Simulation summary

[transition-state theory on r2SCAN+rVV10] pristine Mo(110), reaction [C6H5N]H* + Mo(NtBu)2(NMe2)2 → [C6H5N]Mo(NtBu)2(NMe2)* + HNMe2 (Mo(NtBu)2(NMe2)2 = bis(tert-butylimido)bis(dimethylamido)molybdenum) at a full inhibitor layer of aniline (bound by aniline → C6H6N* + ½ H2; 2.6 per nm²), 1.54 nm² slab cell, gas phase at 10 Pa (remark: not checked against measurements; from a constrained structure, not a true saddle; with estimated vibrations): Arrhenius E_a of the reaction from the adsorbed state at 250 °C = 1.44 eV, log10 of the first-order pre-exponential factor for reaction of the adsorbed species in s⁻¹ at 250 °C = 9.5, base-10 logarithm of the unimolecular rate constant from the adsorbed state in s⁻¹ at 250 °C = -4.4, log10 of the rate constant of the reverse reaction in s⁻¹ at 250 °C = 8.8, log10 of the reaction probability at 250 °C = -16.1